Computed values

germanium (100)-(2×1) with a single chlorine on each dimer atom, etch step (*Ge)2(*GeCl)GeCl + Cl2(g) → (*Ge)(*GeCl)GeCl2 + *GeCl (Cl2 breaking the Ge-Ge back bond), surface unit cell of 1.28 nm²; r2SCAN+rVV10 (remark: its electronic state is in doubt); zero-point energy contribution to the activation energy from the adsorbed state: -0.02 eV; ΔZPE of the transition state relative to the separated reactants: -0.01 eV
amorphous HfO2 with 6.7 F per nm², ligand transfer F* + Sn(acac)2 → acac* + SnF(acac), which hands acac to a top Hf atom (originally bonded to 5 F and 1 O), 1.19 nm² cell; r2SCAN+rVV10 (remark: one patch of a glass that a learned potential made; the saddle may be that of another motion; the surface is metastable, as it has a lower form); zero-point energy contribution to the activation energy from the adsorbed state: -0.01 eV; ΔZPE of the transition state relative to the separated reactants: -0.01 eV
amorphous SiO2 with a surface OH concentration of 4.1 per nm², reaction O-H* + O-Cu(dmap)* → (O)2Cu* + Hdmap (later ligand exchange; following O-H* + Cu(dmap)2 → O-Cu(dmap)* + Hdmap; the grafted Cu is bonded to one O of the surface; dmap = 1-dimethylamino-2-propoxo), surface cell area 1.45 nm²; r2SCAN+rVV10 (remark: one patch of a glass that a learned potential made); ΔE_ZPE for the forward barrier, measured from the beginning of the path: -0.11 eV